{"formula": "amorphous-phase SiO2", "case": "one Kr atom", "xc": "PBE0-D3(BJ) on r²SCAN+rVV10 geometries", "remark": "not checked against measurements; a learned potential made the glass", "solution energy at the lowest site (from the free gas, negative if bound, median over 5 cells) [eV]": -0.31}